First-principles data

According to DFT-r2SCAN, double perovskite Ba2MgMoO6 has a highest polar longitudinal frequency of 703 cm-1.